First-principles data

[DFT (PBE)] ordered Ba0.5Sr0.5F2 (R-3m, No. 166), (11-20) facet, 6.4 Å slab: average nearest-neighbor distance ⟨d_NN⟩ = 2.514 Å, separation of the film's two opposite outermost atomic planes = 4.309 Å, minimum interatomic distance = 2.428 Å
[DFT (PBE)] cassiterite (SnO2), (100) facet, 12.1 Å slab: average nearest-neighbor distance ⟨d_NN⟩ = 2.058 Å, separation of the film's two opposite outermost atomic planes = 11.80 Å, minimum interatomic distance = 2.021 Å